Calculations on PtK2F6 [Fm-3m] with r²SCAN yield a mean electron mass of 1.83 electron masses.
Experiment gives AgCl (phase not stated) a band gap of 3.2 eV (50 K). Calculations on AgCl [P63mc] with LDA yield a calculated band gap of 0.76 eV.
With LDA, we obtain for InAsS4 [I-4] an elastic constant C33 of 40.33 GPa, an elastic constant C44 of 20.79 GPa, a Poisson's ratio (Hill average) of 0.287, a longitudinal speed of sound in a polycrystal of 3.448 km/s, a transverse speed of sound in a polycrystal of 1.883 km/s and an elastic Debye temperature of 218.1 K.
Calculations on Hg2Cd2Se3S [C2] with TPSS (remark: doubtful: it includes the strain energy of another functional's geometry) yield an energy of formation of -0.37 eV per atom.
With HSE, we obtain for AlGa4PAs4 [R3m] (biaxial ε_∥ = -2.25%, (0001) plane) a strain normal to the (0001) plane of 1.040 %.
With LDA, we obtain for Mo9WNb2 [Immm] (remark: doubtful: it includes the strain energy of another functional's geometry) an energy of mixing from NbMo3 and WMo3 in the Immm structure of -3.823 meV/atom.
Calculations on Pt3NiTa6 [Amm2] (biaxial ε_∥ = +0.75%, (100) plane) with EAM (force field) yield an energy relative to the unstrained cell of 1.496 meV/atom and a mean in-plane stress, positive in tension of 1.898 GPa.
Calculations on SnKSe2S [P-1] with r²SCAN yield an energy of formation of -0.77 eV per atom.
With HSE, we obtain for L21 AlRu2Nb (ε_biax = +1.5% in the (001) plane, all other strains zero) an energy relative to the unstrained cell of 12.16 meV/atom and a mean in-plane stress, positive in tension of 8.737 GPa.
With GGA-PBEsol, we obtain for SnCdBa [P6_3mc] (remark: doubtful) a lattice constant c of 8.372 Å.
With r2SCAN+rVV10, we obtain for Zr2VB4 [Immm] (+1.2% biaxial strain in the (001) plane) a density of states within about 0.2 eV of the Fermi level of 0.443 states/eV per atom, an energy relative to the unstrained cell of 3.776 meV/atom and a mean in-plane stress, positive in tension of 4.683 GPa.
With LDA, we obtain for SiIn [Amm2] (remark: doubtful) a density of states within about 0.2 eV of the Fermi level of 0.410 states/eV per atom.
With PET-MAD-S 1.6 (machine-learned potential), we obtain for Al4NP2As [P-4m2] a bulk modulus of 94 GPa.
Calculations on InRh [P2_13] with r2SCAN+rVV10 (remark: doubtful: it includes the strain energy of another functional's geometry) yield an energy of formation of -0.39 eV per atom.
Calculations on Ga2Ni2RuCuTa2 [C222] with GGA-PBEsol yield a density of 12.00 g/cm³, a mean distance to the nearest neighbour of 2.606 Å, a lattice constant a of 5.594 Å, a lattice constant b of 6.906 Å, a lattice constant c of 5.612 Å and a mean distance from the Ta site to its 12 nearest neighbours of 2.686 Å.
Calculations on Ba4MgTe5 [R-3m] with r²SCAN yield an energy of formation of -1.84 eV per atom.